Calculated properties

| compound | case | method | remark | result |
|---|---|---|---|---|
| pristine Co(0001) | ordered monolayer of the thiol C11H24OS (R-SH → RS* + ½ H2, R = 11-hydroxyundecyl), surface density 3.81 molecules per nm², 1 in each cell | BEEF-vdW on rev-vdW-DF2 geometries | not checked against measurements | reaction energy per molecule (from the uncoated surface and the gas, negative if favourable) -1.95 eV; work function of the uncoated surface 5.14 eV |
| AlN(0001), with NH2 on three in four of the top Al atoms and NH3 on the rest, carrying the product of N-H* + Mo(NtBu)2(NMe2)2 → N-Mo(NtBu)2(NMe2)* + HNMe2 | reaction Mo(NtBu)2(NMe2)* + H2 → MoH(NtBu)2* + HNMe2, 1.00 nm² cell | HSE06-D3(BJ)//r2SCAN+rVV10 | not checked against measurements; the adsorbed and transition states count from slightly different forms of the surface; the polar slab has an unscreened field; the precursor's own reaction is doubtful; the reference surface relaxed to a lower form | activation barrier (from the adsorbed state) 1.78 eV |
| gaseous Co(NH2) | name: amidocobalt | ωB97X-D3(BJ) | - | harmonic wavenumber (mode 1 of 6 in ascending order) 388 cm-1; harmonic wavenumber (mode 2 of 6 in ascending order) 635 cm-1; harmonic wavenumber (mode 3 of 6 in ascending order) 660 cm-1; harmonic wavenumber (mode 4 of 6 in ascending order) 1548 cm-1; harmonic wavenumber (mode 5 of 6 in ascending order) 3534 cm-1; harmonic wavenumber (mode 6 of 6 in ascending order) 3611 cm-1 |
| Si-O bond-breaking step in wet etching of low-k OSG (modeled by the Si(OSiH3)(CH3)2-OSiH3 cluster) by aqueous F⁻ | with 3 extra water molecules treated explicitly, 1 mol L⁻¹ etchant, direct pathway involving no adduct | LC-ωPBE-D3(BJ)/SMD//B3LYP-D4 | this method missed its lab check; a lower path may exist | Gibbs energy barrier at 25 °C (largest rise from the reactants or any minimum reached first) 127.7 kJ/mol; log10 of the Eyring rate per bond in s⁻¹ (25 °C, 1 mol/L of etchant) -9.6 |
| pristine Ru(0001) | ordered monolayer of the sulfonic acid C18H38O3S (R-SO3H → RSO3* + ½ H2, R = octadecyl) | rev-vdW-DF2 | not checked against measurements; a small difference, which magnifies errors | reaction energy per added molecule (on going from 3.17 to 3.97 per nm², negative if favourable) -3.7 eV; reaction energy per added molecule (on going from 3.97 to 4.54 per nm², negative if favourable) -3.3 eV |
| SiHBr2 adsorbed on Sc/Si-terminated ScSi(010) (axes c < a < b) | - | rev-vdW-DF2 | the program warned about an electronic state; an adsorbate has partly split; some starts fell apart, so it may be short-lived | shortest bond from adsorbate Si to surface Sc 2.66 Å; shortest bond from adsorbate Si to surface Si 2.77 Å; shortest bond from adsorbate H to surface Sc 2.10 Å; shortest bond from adsorbate Br to surface Sc 2.81 Å; longest Br-Si bond length within the adsorbate 2.88 Å; Si-H bond length within the adsorbate 1.58 Å |
| β-Si3N4(0001) with 6.0 OH and 6.0 NH per nm² | tricarbonyl(trimethylenemethane)ruthenium adsorbed on a full inhibitor layer of bis(dimethylamino)dimethylsilane (bound by SiMe2(NMe2)2 + H* → SiC4H12N* + C2H7N; 2.0 per nm²), less one molecule per cell,, 1.50 nm² cell | optB88-vdW//r2SCAN+rVV10 | not checked against measurements; the slab has a lower form | molecular adsorption energy (negative if bound) -0.92 eV |
| α-cristobalite SiO2(101) with 4.9 single silanols per nm², after replacing 0.6 OH per nm² by Cl | surface unit cell of 1.63 nm² | r2SCAN+rVV10 | - | highest occupied level of the slab (relative to vacuum) -8.26 eV; lowest unoccupied level of the slab (relative to vacuum) -1.60 eV |
| amorphous Al2O3 with 0.9 oxygen atoms per nm² of its clean surface exchanged for chlorine at 2 Cl per O | surface unit cell of 1.11 nm² | r2SCAN+rVV10 | a rebuilt layer, which a real surface needn't reach; one patch of a glass that a learned potential made | mean Bader charge before the modification (surface Al bonded to 1 Cl of the added atoms) 2.57 e; mean Bader charge after the modification (surface Al bonded to 1 Cl of the added atoms) 2.57 e; mean length of the intact back bonds to O before the modification (surface Al bonded to 1 Cl of the added atoms) 1.790 Å; mean length of the intact back bonds to O after the modification (surface Al bonded to 1 Cl of the added atoms) 1.795 Å |
| freestanding ZrO2 membrane with (100) faces and 4 cation layers, derived from the polar oIII polymorph (Pca2_1) | polar direction c, at the film's own equilibrium in-plane lattice, areas of the bulk-truncated cell, no surface passivation | r2SCAN+rVV10 | not checked against measurements | polar displacement in the film's middle as a share of the bulk's (along the bulk's direction) 63 %; polar displacement of the cations relative to the anions in the film's middle (in-plane magnitude) 0.198 Å; polar displacement of the cations relative to the anions in the film's middle (out-of-plane magnitude) 0.018 Å |
| decomposition AlCl2I* → AlClI* + Cl* over Al-terminated γ-TiAl(110) | - | rev-vdW-DF2 | - | Al-Cl distance in the transition state (breaking bond) 3.17 Å; magnitude of the transition state's imaginary frequency (rigid slab) 61 cm-1; net Bader charge on the adsorbate in the transition state -1.53 e; zero-point correction to the forward barrier -0.01 eV |
| gaseous MgCl(OEt) | name: chloro(ethoxo)magnesium | ωB97M-V without VV10//ωB97X-D3(BJ) | not checked against measurements | mean static electronic polarizability 9.68 Å³ |